crystal; symmetry; system; theory; electron affinity [eV]
aluminium phosphite (Al2(HPO3)3); #176; (11-22) facet, H termination above 2 O (out of PO3), Al2HPO2 (out of Al2HP2O2), O, P (out of Al2HP2O2), PO (out of PO3), H and 2 O, from the bulk band edges; hybrid DFT (HSE06); 0.07
BiAsTe3 (10-1); #11; 2 Te termination above As, from the bulk band edges; r2SCAN+rVV10; 4.48
TiV2O4 (311); #227; a half layer of V termination above 4 O, from the bulk band edges; r2SCAN+U; 2.52
double perovskite LiLa2OsO6 (001); -; a half layer of La2O2 termination above 2 O, LiOs, 2 O, La2O2 and 2 O, from the bulk band edges; hybrid DFT (HSE06); 1.48
Rb2Gd4Cu4S9 (100); #12; a half layer of S termination above Rb, from the bulk band edges; DFT (r2SCAN); 2.96
phosphorus nitride imide (PN2H); #19; (100) facet, H (out of NH) termination above N, N (out of NH) and P, from the bulk band edges; hybrid DFT (HSE06); -0.81
CuAlTeS; Cc; (11-1) surface, ending in Cu over S and Cu, from the bulk band edges; hybrid DFT (HSE06); 3.18
CaMn2Bi2 (100); #11; Ca termination above 2 Bi, from the bulk band edges; hybrid DFT (HSE06); 1.63
Gd2TiO5 (001); #62; O termination above Gd, from the bulk band edges; DFT (r2SCAN); 1.85
K2NaMnO4; Fddd; (111) surface, ending in O over K and MnO, from the bulk band edges; r2SCAN+U; 2.43
HgGa4P4Se (0001); #160; a half layer of Hg termination above P, from the bulk band edges; DFT (r2SCAN); 3.26
Bi2MnCrO6 (110); #1; O termination above O and O, from the bulk band edges; r2SCAN+U; 3.80
Mg3Sn2O7 (110); #36; O termination above Sn, O and MgO, from the bulk band edges; hybrid DFT (HSE06); 3.73
K2NaInSb2; Cmce; (010) surface, ending in K over Sb, from the bulk band edges; r2SCAN+rVV10; 1.48
Tl2Se3; C2/c; (001) surface, ending in Se over Tl, from the bulk band edges; r2SCAN+rVV10; 3.66
wolframite indium orthotantalate (11-1); #13; O termination above O and O, from the bulk band edges; DFT (r2SCAN); 3.49